MgZnGa2Al2O8 (space group Imm2), ε_biax = -1.5% in the (001) plane, all other strains zero / r2SCAN / median optical transition energy: 12.33 eV / strain energy: 6.560 meV atom⁻¹ / ⟨σ_∥⟩ (tension positive): -6.969 GPa
Y2ScInN4 (space group I-4m2) / r2SCAN / median optical transition energy: 5.228 eV
Kr (space group Fm-3m) / rVV10 / median optical transition energy: 12.00 eV
Ag2Bi2ZrO4Se2 (space group I4/mmm), +1.5% biaxial strain in the (001) plane / BEEF-vdW / median optical transition energy: 3.819 eV / strain energy: 5.280 meV atom⁻¹ / ⟨σ_∥⟩ (tension positive): 3.311 GPa
LiHfPtGa (space group F-43m) / HSE06+BSE / median optical transition energy: 3.581 eV
scheelite calcium tungsten oxide, sheared by +4.5% between the [110] and [001] axes / PBEsol / median optical transition energy: 8.027 eV / strain energy: 2.275 meV atom⁻¹ / shear stress τ: 1.237 GPa
chalcopyrite CuBSe2 (space group I-42d), -3% biaxial strain in the (001) plane / SOGGA11 / median optical transition energy: 4.376 eV / strain energy: 12.90 meV atom⁻¹ / ⟨σ_∥⟩ (tension positive): -4.164 GPa
Bi3GaS3Te3 (space group Pm), +2.4% equibiaxial strain in (001) / rev-vdW-DF2 / median optical transition energy: 2.422 eV / strain energy: 6.110 meV atom⁻¹ / ⟨σ_∥⟩ (tension positive): 1.379 GPa
GeS (germanium monosulfide) (space group Pmma) / r2SCAN+D3(BJ) (remark: doubtful) / median optical transition energy: 4.525 eV
PbTiGeO5 (space group C2/c), at a pressure of 16 GPa / TASK / median optical transition energy: 8.105 eV
2H-WTe2 (space group P63/mmc), at 2 GPa / HSE06+BSE / median optical transition energy: 3.303 eV
Ag3AlGa2S6 (space group P31m), P31m site ordering, fraction of unlike pairs = 67% / PBEsol / median optical transition energy: 4.448 eV
MgPb3S2SeTe (space group I4mm), +0.8% uniaxial strain along [110] / MS1 / median optical transition energy: 2.987 eV
HfSn2PtS8 (space group P3m1), +3.6% equibiaxial strain in (0001) / TM / median optical transition energy: 4.098 eV
ordered AlSb0.5P0.5 (space group I-42d), at a pressure of 2 GPa / r2SCAN / median optical transition energy: 4.564 eV
downeyite (selenium(IV) oxide) / rev-vdW-DF2 / median optical transition energy: 6.202 eV
Li2InGaS4 (space group I-42m) / r2SCAN / median optical transition energy: 6.969 eV
Lu2S3 (lutetium(III) sulfide) (space group R-3m), at the lattice parameters of Sc2S3 / rev-vdW-DF2 / median optical transition energy: 5.020 eV
Na2TeF6 (space group P-31m), P-31m site ordering, fraction of unlike pairs = 67% / PBEsol / median optical transition energy: 8.104 eV / ΔE relative to the P312 configuration: -17.25 meV atom⁻¹
SrN6 (space group P21/m), uniaxially strained by +1.5% along [100] / LAK / median optical transition energy: 6.298 eV
SiC2N4 (space group Pn-3m), +3.6% biaxial strain in the (111) plane / G0W0+BSE (remark: doubtful: the result may have an error that comes from the set-up or the analysis) / median optical transition energy: 8.170 eV
SrCa2WN4 (space group Pmn21) / PBEsol / median optical transition energy: 6.054 eV
Mg2C3 (space group Pnnm), at 3 GPa / PBEsol / median optical transition energy: 4.661 eV
CsKGe2P2 (space group P3m1) / LAK / median optical transition energy: 4.261 eV
ordered Cd0.8Zn0.2S (space group I-4m2), -2.4% equibiaxial strain in (001) / rSCAN / median optical transition energy: 6.316 eV
Ag3CuS2 (space group I41/a) / r2SCAN+D4 / median optical transition energy: 4.117 eV
beta-SnS (space group Cmcm), -1.6% uniaxial strain along [010] / rev-vdW-DF2 / median optical transition energy: 2.430 eV / strain energy: 1.226 meV atom⁻¹ / uniaxial stress (+ tensile, − compressive): -0.969 GPa
Ga4Al2N5P (space group Cm), at 6 GPa / LAK / median optical transition energy: 7.783 eV
Ca2BiSbO6 (space group R-3) / HSE06+BSE / median optical transition energy: 6.700 eV
InSbP2O8 (space group C2/m) / r2SCAN / median optical transition energy: 9.610 eV
CaMgGe (space group P-62m), uniaxially strained by +2.4% along [0001] / SOGGA11 / median optical transition energy: 2.202 eV / strain energy: 3.018 meV atom⁻¹ / uniaxial stress (+ tensile, − compressive): 1.852 GPa
Cd2BiSbO6 (space group R-3), at the lattice parameters of Zn2BiSbO6 / r2SCAN / median optical transition energy: 7.725 eV